Calculated properties

CCSD(T)//ωB97X-D3(BJ) run on gas-phase dissociative electron attachment e⁻ + MoCpH(CO) → MoCp(CO) + H⁻ (remark: not checked against measurements; some of this molecule's thresholds have a large triples correction; a ground state's spin is unsure) finished: 0 K thermochemical limit for the reaction = 2.06 eV